Computed values

Q: What does PBE give for Sc6In2GaN9 (scandium indium gallium nitride) (P-31m, #162)?
A: The ρ is 5.487 g/cc, the ⟨d_NN⟩ is 2.239 Å, the lattice parameter along the a axis is 5.590 Å, the c lattice constant is 7.775 Å, the average bond length from Ga to its 6 closest atoms is 2.228 Å and the average bond length from In to its 6 closest atoms is 2.314 Å.

Task: estimate the PBE result for Zn4SO3 (P-43m, #215).
Answer: ρ 5.061 g/cc, ⟨d_NN⟩ 2.065 Å, lattice parameter along the a axis 4.821 Å, average bond length from O to its 4 closest atoms 2.037 Å and average bond length from S to its 4 closest atoms 2.260 Å

Q: What does r2SCAN give for ordered Zr0.5Ti0.5Re2 (P6_3mc, #186)?
A: The ρ is 14.60 g/cc, the ⟨d_NN⟩ is 2.713 Å, the lattice parameter along the a axis is 5.219 Å, the c lattice constant is 8.524 Å, the average bond length from Zr to its 16 closest atoms is 3.090 Å and the average bond length from Ti to its 16 closest atoms is 3.090 Å.

Q: What does PBEsol give for GeC3 (P-4m2)?
A: The ρ is 5.267 g/cc, the ⟨d_NN⟩ is 1.717 Å, the average bond length from C to its 4 closest atoms is 1.738 Å and the average bond length from Ge to its 4 closest atoms is 1.912 Å.

Q: What does PBE+D3(BJ) give for ordered Zn0.75Cd0.25Se (I-42m, #121)?
A: The ρ is 5.832 g/cc, the ⟨d_NN⟩ is 2.526 Å, the lattice parameter along the a axis is 5.974 Å, the c lattice constant is 9.966 Å, the average bond length from Zn to its 4 closest atoms is 2.543 Å and the average bond length from Cd to its 4 closest atoms is 2.668 Å.

Task: estimate the PBEsol result for Zn3HgS4 (P-43m).
Answer: ρ 5.273 g/cc, ⟨d_NN⟩ 2.357 Å, lattice parameter along the a axis 5.488 Å, average bond length from Hg to its 4 closest atoms 2.512 Å and average bond length from Zn to its 4 closest atoms 2.335 Å

Q: What does PBEsol give for Al3GaIn2P3As3 (Cm, #8)?
A: The ρ is 4.168 g/cc, the ⟨d_NN⟩ is 2.415 Å, the lattice parameter along the a axis is 6.991 Å, the cell length b is 12.11 Å, the c lattice constant is 6.968 Å and the β (conventional cell) is 109.5 °.

Q: What does PBEsol give for ordered Al0.4In0.2Ga0.4Sb (C2, #5)?
A: The ρ is 5.080 g/cc, the ⟨d_NN⟩ is 2.670 Å, the lattice parameter along the a axis is 13.87 Å, the cell length b is 6.216 Å, the c lattice constant is 9.812 Å and the β (conventional cell) is 134.9 °.

Q: What does PBEsol give for ordered ZnS0.6Te0.1Se0.3 (P1, #1)?
A: The ρ is 4.813 g/cc, the ⟨d_NN⟩ is 2.354 Å, the lattice parameter along the a axis is 5.510 Å, the cell length b is 8.705 Å, the c lattice constant is 8.709 Å and the average bond length from Se to its 4 closest atoms is 2.439 Å.

Task: estimate the PBE result for the Ag-Cu-Al compound Ag2Cu3Al5 (C2/m, #12).
Answer: ρ 5.780 g/cc, ⟨d_NN⟩ 2.519 Å, lattice parameter along the a axis 12.24 Å, cell length b 4.165 Å, c lattice constant 7.364 Å and β (conventional cell) 124.1 °

Task: estimate the PBEsol result for ordered Ta0.5Nb0.5Se4 (P422, #89).
Answer: ρ 6.831 g/cc, ⟨d_NN⟩ 2.559 Å, lattice parameter along the a axis 5.885 Å, c lattice constant 6.357 Å and average bond length from Se to its 5 closest atoms 2.778 Å

Task: estimate the PBE result for ordered YTa0.5Nb0.5O4 (Immm, #71).
Answer: ρ 5.967 g/cc, ⟨d_NN⟩ 2.031 Å, lattice parameter along the a axis 6.476 Å, cell length b 6.942 Å, c lattice constant 7.177 Å and average bond length from Ta to its 6 closest atoms 2.027 Å